Calculated properties

Sr2ScNbO6 (C2/m) was studied in DFT (PBEsol), where its effective mass of electrons equals 0.70 m₀. Within rev-vdW-DF2, TiSOCl6 (P-1, triclinic) is found to have an effective mass of electrons of 2.66 m₀. C4H6O2 (Fdd2) (at 2 GPa) was studied in rVV10, where its effective mass of electrons equals 1.73 m₀. ordered AlP0.2Sb0.8 (R3m, rhombohedral) (ε_biax = +1% in the (0001) plane) was studied in DFT-LDA (remark: doubtful: the gap is so narrow that the bands may be inverted), where its effective mass of electrons equals 0.13 m₀. Within r2SCAN+D3(BJ), As8S9 (R-3m) (remark: doubtful: the gap is so narrow that the bands may be inverted) is found to have an effective mass of electrons of 0.21 m₀. Cu3Al2GaSe6 (C2) was studied in DFT-LDA, where its effective mass of electrons equals 0.15 m₀. Within DFT-LDA, the lead mercury oxide Pb4HgO5 (I4/m, tetragonal) is found to have an effective mass of electrons of 0.32 m₀. Within TASK, SrB2PtO6 (R-3) (-1.2% biaxial strain in the (0001) plane) is found to have an effective mass of electrons of 2.35 m₀. Within vdW-DF-C09, Cs2GeClBr3 (Immm, orthorhombic) is found to have an effective mass of electrons of 0.20 m₀. Within DFT-LDA, ordered ZnSe0.2Te0.8 (Cm, monoclinic) (uniaxially strained by +2% along [001]) is found to have an effective mass of electrons of 0.08 m₀. Within vdW-DF-C09, Ba3SSe2 (Immm) (+1.5% shear strain between [001] and [100]) (remark: doubtful) is found to have an effective mass of electrons of 0.39 m₀. Ag2InYBa2S2Se4 (C2/m, monoclinic) (uniaxially strained by +1.5% along [100], zero transverse strain) was studied in HSE06 hybrid DFT, where its effective mass of electrons equals 0.24 m₀. Within HSE06+D3(BJ), C10H4N2S2 (P-1, triclinic) (under an applied pressure of 4 GPa) is found to have an effective mass of electrons of 1.60 m₀. Mg2Sb2O7 (P-1, triclinic) was studied in r2SCAN meta-GGA (remark: doubtful), where its effective mass of electrons equals 0.36 m₀. BiSbO4 (bismuth antimonate) (I4_1/amd, tetragonal) was studied in MS0 (remark: doubtful), where its effective mass of electrons equals 1.30 m₀. Within r2SCAN+D4, Li4H16As3PC4O12 (P1, triclinic) (remark: doubtful: the cell isn't fully relaxed) is found to have an effective mass of electrons of 0.58 m₀. Within DFT (PBEsol), the calcium manganese oxide Ca2MnO3 (Immm, orthorhombic) (uniaxially strained by +3.6% along [010], zero transverse strain) is found to have an effective mass of electrons of 1.32 m₀. Within DFT-LDA, ordered Hf0.5Ti0.5O2 (P-42_1m, tetragonal) (ε_biax = +1% in the (001) plane) (remark: doubtful) is found to have an effective mass of electrons of 2.98 m₀. AuAs3O6 (P2/m, monoclinic) was studied in DFT (PBEsol) (remark: doubtful: the gap is so narrow that the bands may be inverted), where its effective mass of electrons equals 0.66 m₀. Within r2SCAN meta-GGA, HfGeSi2O8 (P3, trigonal) (ε_biax = +1.6% in the (0001) plane) is found to have an effective mass of electrons of 0.62 m₀. SrCa4MgSe6 (C2/m) was studied in r2SCAN meta-GGA (remark: doubtful), where its effective mass of electrons equals 0.41 m₀. CClN (Pmmn, orthorhombic) was studied in r2SCAN+D3(BJ), where its effective mass of electrons equals 0.91 m₀. Within rev-vdW-DF2, NbOBr3 (Aem2) is found to have an effective mass of electrons of 2.35 m₀. Within r2SCAN+rVV10, C10H14O4Pt (P-1) is found to have an effective mass of electrons of 2.49 m₀. HfLa2N2S2 (I4/mmm, tetragonal) was studied in PBEsol+SOC (remark: doubtful), where its effective mass of electrons equals 0.25 m₀. C6H22Br4N2Sn (P-1, triclinic) (under an applied pressure of 3 GPa) was studied in HSE06+D3(BJ), where its effective mass of electrons equals 0.98 m₀. Within HSE12, RbSrSb (P63/mmc) is found to have an effective mass of electrons of 0.37 m₀. BI3 (boron triiodide) (P6_3/m, hexagonal) (under an applied pressure of 8 GPa) was studied in optB86b-vdW, where its effective mass of electrons equals 0.62 m₀. Within WC, K2NiF4-type Ca2GeO4 (I4/mmm) (+0.75% biaxial strain in the (100) plane) is found to have an effective mass of electrons of 0.42 m₀. Within rev-vdW-DF2, As2S2Se (R3m, rhombohedral) (remark: doubtful) is found to have an effective mass of electrons of 0.19 m₀. Within DFT-LDA, ordered CdGe0.5Si0.5N2 (I-42m, tetragonal) (at the lattice parameters of Zn2GeSiN4) is found to have an effective mass of electrons of 0.25 m₀. ordered NaAlSe0.5S1.5 (C2, monoclinic) was studied in AK13, where its effective mass of electrons equals 0.90 m₀.